The reaction O-Fe(iPr-amd)* + HCOOH → O-Fe(O2CH)* + HiPr-amd (co-reactant's ligand exchange; following O-H* + Fe(iPr-amd)2 → O-Fe(iPr-amd)* + HiPr-amd; the grafted Fe is bonded to one O and one OH of the surface; iPr-amd = N,N'-diisopropylacetamidinato) on hydroxylated (101) surface of α-cristobalite SiO<sub>2</sub>, 4.9 OH nm⁻², all single silanols (1.63 nm² supercell) was studied in HSE06-D3(BJ)//r2SCAN+rVV10 (remark: r2SCAN+rVV10 missed its lab check on barriers; a lower path may exist), where its ΔE‡ (from the adsorbed state) equals 0.12 eV, its relative energy of the transition state (zero = separated reactants) equals -0.60 eV, its backward barrier from the adsorbed products equals 0.56 eV and its overall activation energy, largest rise from any state to a later one, with desorption included equals 1.34 eV.
Within rev-vdW-DF2//r2SCAN+rVV10, the etch step (*Ge)GeBr3 + HCl(g) → *GeH + GeBr3Cl(g) (HCl breaking the last Ge-Ge back bond; once the site has reacted with 2 Br2) on (2×1) Ge(100) with one bromine atom chemisorbed on each atom of the surface dimers (cell area 1.28 nm²) (remark: r2SCAN+rVV10 missed its lab check on barriers; a barrierless path may exist; a higher saddle may lie on the way; includes the strain of a crowded layer; other bonds change too; the saddle covers only a later part of the step) is found to have a kinetic barrier from the starting point of the reaction pathway of 0.94 eV and a transition state energy E<sub>TS</sub> referenced to the free reactants of -0.18 eV.
Within RPBE//r2SCAN+rVV10, the etch step (*N)3Si(OH) + H2O(g) + H2O(g) → (*N)2Si(OH)2 + *NH + H2O(g) (H2O breaking the Si-N back bond, with a second H2O as the proton's relay) on β-Si<sub>3</sub>N<sub>4</sub>(10-10) (NH<sub>2</sub>: 4.5 nm⁻², NH: 4.5 nm⁻²) (cell area 1.32 nm²) (remark: r2SCAN+rVV10 missed its lab check on barriers) is found to have a barrier height ΔE‡ above the adsorbed pre-reaction complex of 2.98 eV, a transition state energy E<sub>TS</sub> referenced to the free reactants of 2.50 eV and a backward barrier from the surface-bound products of 1.72 eV.
Within RPBE//r2SCAN+rVV10, the reaction Cl* + H* → HCl(g) (recombinative desorption) at the two atoms of one dimer (Si-Cl and Si-H) on otherwise bare Si<sub>0.5</sub>Ge<sub>0.5</sub>(001)-2×1 (2.46 nm² supercell) (remark: r2SCAN+rVV10 missed its lab check on barriers; a lower path may exist; one random arrangement of the alloy; the saddle may be that of another motion) is found to have an activation barrier of 2.49 eV, a backward barrier from the adsorbed products of -0.07 eV and an overall activation energy, largest rise from any state to a later one, with desorption included of 2.57 eV.
Within r2SCAN+rVV10, the reaction C(CH3)3* → H* + CH2C(CH3)2(g) (β-hydride elimination; the group's β H atom goes to a surface Ga atom that is two bonds from its site) at the two atoms of one dimer (Ga-C(CH3)3 and bare As) on otherwise clean GaAs(001)-c(4×4)α (the dimer is the middle one of its block, 1.28 nm² cell) (remark: not checked against measurements) is found to have an activation barrier of 1.79 eV and a backward barrier from the adsorbed products of 1.16 eV.
The reaction SiH2Cl* + H* → SiH2* + HCl(g) (elimination from an adsorbed fragment; the group's Cl leaves with the other site's H, and its Si atom bonds to that site) at the two atoms of one dimer (Si-SiH2Cl and Si-H) on otherwise H-covered 2×1 surface of 3C-SiC(001) (1.52 nm² supercell) was studied in HSE06-D3(BJ)//r2SCAN+rVV10 (remark: not checked against measurements; a higher saddle may lie on the way; other bonds change too), where its activation barrier equals 2.87 eV and its backward barrier from the adsorbed products equals 0.30 eV.
The reaction Si-O + CH3OH → Si-OCH3 + H-O of one molecule with one Si-O bond in amorphous Si<sub>36</sub>O<sub>75</sub>H<sub>6</sub> cell representing SiO<sub>2</sub> with one OH per six silicon atoms (one site chosen for a low-lying TS, d(Si–O) = 1.63 Å, ∠Si–O–Si = 136°, 4 O on the attacked Si, 2 Si on the leaving O) was studied in r2SCAN+rVV10 (remark: barely checked against measurements; the glass is a bond-switching model; other bonds change too; probably about 0.2 eV too low, to judge by coupled cluster on molecules), where its barrier height from the molecule's lowest-energy configuration adjacent to the bond equals 0.66 eV.
Within HSE06-D3(BJ)//r2SCAN+rVV10 with a CCSD(T) cluster correction, the etch step (*Si)(*SiH)2SiH + I(g) → (*Si)(*SiH)2Si• + HI(g) (I• taking H) on Si(110):H (1 H per top Si) (cell area 1.25 nm²) (remark: this method missed its lab check on barriers; a barrierless path may exist; no saddle was found; semilocal DFT tends to lower or remove radicals' barriers) is found to have a barrier height ΔE‡ above the adsorbed pre-reaction complex of 0.47 eV.